Calculated properties

According to PBEsol, selenium substituting for tellurium in a sheet of WTe2 (tungsten ditelluride) (12.5% Se) has a theoretical maximum gap around the Fermi energy of 1.190 eV and a theoretical HOMO-LUMO energy gap ΔEHL of 1.190 eV.